At the r2SCAN level, an O atom (bonded to 4 Ga at 1.92 to 2.24 Å) in non-crystalline Ga2O3 (defect-free, melt-quenched sample 2) (remark: such values missed their lab check; a learned potential made the glass) shows an oxygen-17 quadrupolar coupling C_Q of -2.69 MHz and a η_Q of 0.64. At the r2SCAN+rVV10 level, a tetragonal P4mm KNbO3(001) ferroelectric capacitor with Pd(001) electrodes under short-circuit boundary conditions (17 cation planes thick, ending in KO, fcc Pd strained to fit the film, abrupt single-domain model, at the interface that the polarization points away from) (remark: not checked against measurements) shows an out-of-plane separation Δz between the film's outermost cations and the electrode's terminating plane of 2.51 Å, a corrugation of the electrode plane nearest the film of 0.43 Å, an electrode Bader charge (half nearest the interface) of 1.38 e/nm², an avg. Bader charge, outermost film O of -1.07 e and a maximum vertical offset Δz of the film's O from its outermost cations (positive toward the electrode) of 0.31 Å.